- gaseous LaCl3(C2H4), name: trichloro(ethylene)lanthanum: G0W0@ωB97X-D3(BJ)//ωB97X-D3(BJ) (remark: not checked against measurements) binding energy of occupied level 7 (counted from the highest, with levels of like energy grouped) 18.0 eV, binding energy of occupied level 8 (counted from the highest, with levels of like energy grouped) 21.3 eV, binding energy of occupied level 9 (counted from the highest, with levels of like energy grouped) 23.0 eV, binding energy of occupied level 10 (counted from the highest, with levels of like energy grouped) 23.6 eV, binding energy of occupied level 11 (counted from the highest, with levels of like energy grouped) 26.1 eV, binding energy of occupied level 12 (counted from the highest, with levels of like energy grouped) 27.1 eV
- monolayer NbOClBr in the NbOI₂ structure, Cl on the upper side and Br on the lower side, relaxed from a polar initial structure: r2SCAN+rVV10 (remark: not checked against measurements) shortest Nb-O distance (Nb with 6 neighbors) 1.82 Å, longest Nb-O distance (Nb with 6 neighbors) 2.05 Å, shortest Nb-Cl distance (Nb with 6 neighbors) 2.45 Å, longest Nb-Cl distance (Nb with 6 neighbors) 2.55 Å, shortest Nb-Br distance (Nb with 6 neighbors) 2.58 Å, longest Nb-Br distance (Nb with 6 neighbors) 2.66 Å
- Si₃H₈* dissociation to SiH₃SiHSiH₃* + H* on the (111) face of Si-terminated CoSi₂ carrying 1.3 ⁱPr-amd per nm², 1.49 nm² cell, iPr-amd: N,N'-diisopropylacetamidinate: RPBE//rev-vdW-DF2 (remark: the reactant is unbound in this method, so this means little) activation barrier from the adsorbed reactant 2.04 eV
- adsorbate-free AlN(10-10), ordered monolayer of the amine C4H11N (R-NH2 → RNH2*, R = butyl), packing density 4.32 molecules/nm², 2 per supercell: rev-vdW-DF2 (remark: this kind of calculation missed its lab check; such tilts were far too large; protons moved, so the layer isn't quite the equation's product) mean tilt of the tails from the surface normal 36.5 degrees
- indium phosphide (space group F-43m, cubic), ordered alloy formed by replacing 1 out of every 8 In atoms with Be, neutral In₇BeP₈ supercell, space group F-43m, (111)[11-2] shear, all other stress components relaxed: DFT-r2SCAN volume change (at 39.4% shear strain) -4.9 %
- gaseous Zr(SH), name: (sulfanyl)zirconium: G0W0@ωB97X-D3(BJ)//ωB97X-D3(BJ) (remark: not checked against measurements; a ground state's spin is unsure) binding energy of occupied level 7 (counted from the highest, with levels of like energy grouped) 21.1 eV, binding energy of occupied level 8 (counted from the highest, with levels of like energy grouped) 35.2 eV, binding energy of occupied level 9 (counted from the highest, with levels of like energy grouped) 36.7 eV
- tetragonal SrTiO3 (space group I4/mcm), Au on Ti's site, charge 0, spin 1/2, about C1 symmetry, nucleus: Ti with 6 O at 1.83 to 2.02 Å, 3.95 Å from the atom with the most spin: PBEsol on HSE06 geometries (remark: this charge is never the stable one; some of the distortion may be the host's own) net spin on the atom (in its Voronoi cell) 0.035 electrons
- amorphous InGaZnO_x (In/Ga/Zn molar ratio 3/1/2), O atom (neighbours In at 2.09 Å (which has 5 O), In at 2.10 Å (5 O), In at 2.15 Å (5 O)), quenched structure 6, no defects, broadening of 1 eV, energy axis shifted so the ZnO peak matches experiment: LAK with a full core hole on r2SCAN geometries (remark: such values missed their lab check; a learned potential made the glass) peak energy of the O K-edge absorption (5th of 5 peaks) 545.8 eV
- BPSG oxide with atomic ratios B/Si = 3/14 and P/Si = 2/14 (simulation cell Si₂₈B₆P₄O₇₅), reaction B-O + CH3OH → B-OCH3 + H-O of one molecule with one B-O bond, mean value for 3 representative bonds: PBE0-D3(BJ) on r2SCAN+rVV10 geometries (remark: the same calculation in r2SCAN+rVV10 missed its lab check on reaction energies; the glass is a bond-switching model; at some sites the attacked bond doesn't fully break; at some sites the energy may include a settling of the glass) reaction energy (from the free gas and the empty glass, negative if favourable) 0.08 eV
- In₂O₃ with an amorphous structure, In atom (bonded to 5 O; 3.57 Å from the defect) at interstitial H (charge -1; as a hydroxyl; nearest metals In at 2.5 Å, In at 2.6 Å, In at 2.8 Å, In at 2.9 Å and In at 3.0 Å): DFT-r2SCAN (remark: such values missed their lab check, which had only other elements; a learned potential made the glass; it may ionize in a larger cell; metals trap two of the electrons, and in HSE06 such forms are almost never as stable as charge +1; includes a lasting rearrangement of the glass) quadrupole coupling C_Q of ¹¹⁵In 275 MHz, field-gradient asymmetry η 0.34
- the gas-phase oxidative addition Rh(Me-amd)(CO) + SiH2Cl2 → Rh(Me-amd)(SiH2Cl)Cl(CO), Me-amd: N,N'-dimethylacetamidinate: ωB97X-D3(BJ) reaction entropy at 298 K and 1 bar -182.7 J/(mol K), zero-point contribution to the reaction enthalpy 4.8 kJ/mol
- the reaction Ru(Me-amd)2(CO)2* → Ru(Me-amd)(CO)2* + Me-amd* on Al-terminated RuAl(100) precovered with 1.9 CH3CH(CH2)CH3 per nm², 1.61 nm² cell, Me-amd: N,N'-dimethylacetamidinate: rev-vdW-DF2 (remark: this method missed its lab check on clean surfaces' barriers; the barrier may be far too high, as the path may not begin at the reactant's lowest pose; DFT didn't follow the whole path) activation barrier from the adsorbed reactant 0.90 eV, energy of the transition state relative to the gas-phase reactant -1.62 eV
- hydroxylated wurtzite ZnO(0001) (5.6 bridging OH/nm²), surface Zn atom (bonded to 4 O; 1.3 Å below the adsorbate-free surface's top heavy atom) beside intact adsorbed HCOOH, coverage 0.92 × 10¹⁴ cm⁻²: PBEsol ΔSCF on r2SCAN+rVV10 geometries (remark: the slab has an unscreened polarization field; the slab's own field lowers the top's lines by roughly 0.2 eV against the substrate's; its calibration, in a metal, may not carry over; at best metastable, as a reacted form is lower; a bond of the surface opens) core-level Zn 2p3/2 binding energy (from the vacuum level of the adsorbate-free surface, calibrated to one measured line) 1024.72 eV
- wet-etch scission of the Si-N bond in the silicon oxynitride cluster Si(OSiH₃)(NH₂)₂-NHSiH₃ by HF plus HCl, microsolvated by 3 additional H2O, c(preassociated etchant) = 1 mol/L, competing associative path, not the lowest path found: ωB97M-V/C-PCM//B3LYP-D4 (remark: this method missed its lab check; ωB97M-V's Si-N barriers are far below those from measured etch rates) Gibbs energy barrier at 25 °C (largest rise from the reactants or any minimum reached first) 35.7 kJ/mol
- reaction CHCCHCC* → CHCC* + CHC* on Al/Co-terminated CoAl(110) precovered with 6.6 O per nm², 0.91 nm² of surface per periodic cell: r2SCAN+rVV10//rev-vdW-DF2 (remark: the same calculation in rev-vdW-DF2 missed its lab check on clean surfaces' barriers; the layer rearranges into a higher form than its reference, and a lower one may exist; the energy of spin polarization is rev-vdW-DF2's; the barrier may be far too high, as the top wasn't joined to the reactant; no saddle, as the path falls straight to the products; the slab's lower magnetic state isn't used) energy of the proposed path's top above the adsorbed reactant 1.55 eV
- amorphous In-Zn oxide (In:Zn = 2:1), O atom (bonded to 3 In and 1 Zn at 2.03 to 2.19 Å), defect-free, quenched sample 6: HSE06 on r2SCAN geometries (remark: such values missed their lab check; a learned potential made the glass) quadrupole coupling C_Q of ¹⁷O 1.36 MHz
- reaction Rh(cod)(Cp)* → Rh(Cp)* + cod* on Rh(211) precovered with 11.2 H per nm², 1.78 nm² cell, cod: 1,5-cyclooctadiene: optB88-vdW//rev-vdW-DF2 (remark: the same calculation in rev-vdW-DF2 missed its lab check on clean surfaces' barriers; DFT didn't follow the whole path; the clean surface's value is doubtful) energy of the transition state less that on the clean surface, both relative to the gas 2.20 eV
- bismuth (space group R-3m, rhombohedral), brittle cleavage parallel to the (10-11) crystallographic plane, A7 structure, cleaved between atomic layers separated by 2.01 Å: DFT-r2SCAN rigid separation energy (at a rigid opening of 0.15 Å) 0.021 J/m², rigid separation energy (at a rigid opening of 0.3 Å) 0.077 J/m², rigid separation energy (at a rigid opening of 0.45 Å) 0.156 J/m², rigid separation energy (at a rigid opening of 0.6 Å) 0.251 J/m², rigid separation energy (at a rigid opening of 0.8 Å) 0.385 J/m², rigid separation energy (at a rigid opening of 1.05 Å) 0.551 J/m²
- hydroxylated m-ZrO₂(-111) slab with 4.5 bridge-bonded OH per nm² of surface, C atom (bonded to 3 H and O) of intact adsorbed Hf(MeCp)2Me(OMe), coverage 0.75 × 10¹⁴ cm⁻²: r2SCAN ΔSCF on r2SCAN+rVV10 geometries (remark: not checked against measurements) core-level C 1s binding-energy shift (relative to C bonded to 3 H and O in gaseous Hf(MeCp)2Me(OMe)) -1.00 eV, initial-state part of the C 1s shift (relative to C bonded to 3 H and O in gaseous Hf(MeCp)2Me(OMe)) 0.22 eV, final-state (screening) part of the C 1s shift (relative to C bonded to 3 H and O in gaseous Hf(MeCp)2Me(OMe)) -1.22 eV
- bare Ir(111) surface, Si atom (in a molecule with no bond to the surface; bonded to 3 Cl and Si; one of 2 alike) of intact adsorbed Si2Cl6, coverage 0.98 × 10¹⁴ cm⁻²: PBEsol ΔSCF on r2SCAN+rVV10 geometries (remark: not checked against measurements; at best metastable, as a reacted form is lower; a charge-transfer final state, so the main line may lie higher) core-level Si 2p3/2 binding-energy shift (relative to Si bonded to 3 Cl and Si in gaseous Si2Cl6, after adding the adsorbate-free surface's work function) -1.00 eV
- homogeneous gas-phase protolytic reaction between Si(CH₃)₄ and CH₃OH producing Si(CH₃)₃(OCH₃) and CH₄: transition-state theory with Eckart tunneling on ωB97M-V//ωB97X-D3(BJ) (remark: this method missed its lab check on rates) log10 of the rate constant in cm³ molecule⁻¹ s⁻¹ (100 °C, high-pressure limit) -39.8, log10 of the rate constant in cm³ molecule⁻¹ s⁻¹ (200 °C, high-pressure limit) -34.3, log10 of the rate constant in cm³ molecule⁻¹ s⁻¹ (300 °C, high-pressure limit) -30.7, log10 of the rate constant in cm³ molecule⁻¹ s⁻¹ (400 °C, high-pressure limit) -28.1
- a-Ga-Zn-O (cation ratio Ga:Zn = 1:1), O atom (bonded to 1 Ga and 2 Zn; 3.41 Å from the defect) at interstitial H (charge +1; as a hydroxyl; nearest metals Zn at 2.2 Å, Zn at 2.5 Å, Ga at 2.7 Å, Zn at 2.7 Å and Ga at 2.8 Å): LAK on r2SCAN geometries (remark: such values missed their lab check; a learned potential made the glass; includes a lasting rearrangement of the glass) quadrupole coupling C_Q of ¹⁷O 4.21 MHz
- titanium nitride (space group Fm-3m, cubic), ordered alloy formed by replacing 1 out of every 8 Ti atoms with Fe, neutral Ti7FeN8 cell of symmetry Fm-3m, in tension along [100], other stresses relaxed: DFT-r2SCAN volume change (at 15% tensile strain) 9.9 %, volume change (at 17.5% tensile strain) 11.6 %, volume change (at 20% tensile strain) 13.3 %
- rock-salt PbSe (space group Fm-3m), interstitial K: DFT-HSE06 (remark: a lower state may be missing; this method missed its lab check) lowest stable charge 0.00 e